Calculated properties

MgTi2O4 (Fd-3m), at 10 GPa
functional: DFT-r2SCAN
density of states within about 0.4 eV of the Fermi energy: 0.542 states/eV per atom

W4GaS8 (F-43m), (001) in-plane biaxial strain of +1.5%
functional: GFN1-xTB (tight binding)
remark: doubtful: the average over energy may be far from the value at the Fermi level itself, and can even change the other way
density of states within about 0.4 eV of the Fermi energy: 0.346 states/eV per atom

MoC (molybdenum monocarbide) (P3m1)
functional: DFT (LDA)
remark: doubtful: the average over energy may be far from the value at the Fermi level itself, and can even change the other way
density of states within about 0.4 eV of the Fermi energy: 0.436 states/eV per atom

NbMoN2 (P-6)
functional: rev-vdW-DF2
density of states within about 0.4 eV of the Fermi energy: 0.524 states/eV per atom